DFT results

ordered Sn0.375Ge0.625 (No. 115), +1.5% equibiaxial strain in (110) by PBEsol => mean density of states in a window of roughly ±0.2 eV centred on E_F 0.076 states/eV per atom, total energy per atom referenced to zero strain 3.436 meV per atom, average in-plane normal stress (+ tensile, − compressive) 1.312 GPa
FeCr2SnO6 (No. 146) by PBEsol+SOC => mean density of states in a window of roughly ±0.2 eV centred on E_F 0.510 states/eV per atom, maximum site-projected spin moment 3.525 μB, largest magnitude of the atomic orbital moment μ_L 0.108 μB